Computed values

Formula & Symmetry & System & lab value & Theory & Remark & Result \\
\hline
HfSSe & C2/m & under 3 GPa pressure & - & HSE06 & doubtful: the step to a band edge, which was taken from another method's bands, may not hold here & theoretical minimum direct energy gap 0.674 eV \\
NaSbBr4 & - & free-standing 2D crystal, with the lattice vectors of AgSbBr4 & - & HSE06 & - & ionization energy 7.21 eV \\
PdPtCo2 & P4mm & - & - & PBE & - & magnetic moment 1.12 Bohr magnetons per atom \\
InGaO3 & R3c & - & InGaO3 (β-Ga2O3 type, C2/m): band gap = 3.3 eV (approximate) & PBE & - & theoretical minimum direct energy gap 1.374 eV \\
Hg2Mg2OF6 & Pmmn & - & - & SevenNet-l3i5 (machine-learned potential) & - & volume per atom 13.5 Å³/atom \\
B82 InNi2 & - & - & - & PBE & doubtful & density of states N(E) averaged over approximately EF ± 0.2 eV 0.664 states/eV per atom \\
CsCu4As3 & P4/mmm & - & - & SCAN & - & density of states N(E) averaged over approximately EF ± 0.2 eV 0.477 states/eV per atom \\
Se & P3121 & +0.5% uniaxial strain along [0001] & unstrained Se (hexagonal (metallic), P3121): density = 4.79 g/cm³; unstrained Se (hexagonal, P3121): a = 4.36 Å (298 K) & PBE+D3(BJ) & - & cell parameter a 4.054 angstrom; lattice constant c 5.156 angstrom; crystal density 5.361 g/cm^3; nearest-neighbor distance averaged over all atoms 2.444 angstrom; d_min(Se–first shell) 2.444 angstrom; largest Se–ligand distance in the first coordination shell 2.444 angstrom \\
InLiSeTe & I2_12_12_1 & +1.5% isotropic strain within the (001) plane & - & AM05 & - & orientationally averaged effective hole mass (harmonic average) 0.397 m₀; total energy per atom referenced to zero strain 1.403 meV/atom; mean in-plane normal stress in the tension-positive convention 0.415 GPa \\
Ta2Y2O9 & C2/m & - & - & vdW-DF2 & - & formation energy -3.18 eV/atom \\
Zn4MgO8 & F-43m & - & - & LDA & doubtful & density of states N(E) averaged over approximately EF ± 0.4 eV 1.217 states/eV per atom \\
ordered InAs0.5Sb0.5 & P-4m2 & -1.5% isotropic strain within the (100) plane & - & PBE & - & total energy per atom referenced to zero strain 3.851 meV/atom; mean in-plane normal stress in the tension-positive convention -1.276 GPa \\
rhombohedral perovskite lanthanum aluminum oxide & - & under 3 GPa pressure & - & PBEsol & - & ΔV/V0 -1.469 % \\
scandium(III) nitride & Fm-3m & with the lattice vectors of TiN & - & AM05 & - & density of states N(E) averaged over approximately EF ± 0.2 eV 0.047 states/eV per atom \\
Au2Te2Se & - & free-standing 2D crystal & - & LDA & - & work function 4.93 eV \\
TiMg2GeO6 & R3 & [0001] axis strained by +1.6%, remaining dimensions unchanged & - & SCAN & - & orientationally averaged effective hole mass (harmonic average) 1.499 m₀ \\